Simulation summary

Si at the coherent twin boundary of a Σ3 (111)[1-10] symmetric tilt bicrystal of fcc Ir, substitutional at Ir site, 1.3 solute atoms/nm² by r2SCAN => shortest Si–Ir interatomic distance 2.68 Å, Q$_{Bader}$ of solute Si 1.03 e, solute-induced expansion normal to the boundary (relative to the clean boundary) -0.01 Å